First-principles data

At the PBE+D3(BJ) level, ordered GaTe₀.₂₅Se₀.₅S₀.₂₅ [P3m1, trigonal] (P3m1 ordering, 25% unlike pairs) shows an a-axis lattice constant of 3.819 Å, a c-axis lattice parameter of 15.87 Å, a ρ of 4.942 g/cm3 and a mean nearest-neighbour distance of 2.474 Å.
According to PBEsol, ordered Cd₀.₅Hg₀.₅Se [P3m1, trigonal] ((11-20)-plane biaxial strain: -4.5%, cell clamped out of plane) has an energy relative to the unstrained structure of 43.96 meV/atom and an average of the two in-plane principal stresses (tension taken as positive) of -5.121 GPa.
According to GFN1-xTB (tight binding), HfZr3Se8 [P-3m1] (+1% biaxial strain in the (0001) plane) (remark: doubtful: it relaxed to a cell whose proportions differ from the given one's by over 8%) has a theoretical lowest direct band-gap energy E_dir of 0.025 eV.
According to r²SCAN, Mg₃BiPAs₂ [P-6m2, hexagonal] (at 2 gigapascals) has an atomic volume of 28.2 Å³ per atom.